Formula & Symmetry & Theory & Remark & Energy relative to the I-4m2 ordering [meV/atom] \\
\hline
In2Ga2AlSb5 & C2221 & GGA-PBEsol & doubtful: it relaxed to a cell whose proportions differ from the given one's by over 8% & -1.533 \\
InGa$_{2}$Al$_{2}$P$_{5}$ & Imm2, orthorhombic & GGA-PBEsol & doubtful: it relaxed to a cell whose proportions differ from the given one's by over 8% & -1.160 \\